Crystal; Case; Theory; Remark; Peak total electron-impact ionisation cross-section [Å²]; Incident electron energy at maximum ionization cross section [eV]
gaseous LaOF; name: fluorooxolanthanum; binary-encounter-Bethe (BEB) theory on G0W0 levels//ωB97X-D3(BJ); not checked against measurements; 9.54; 82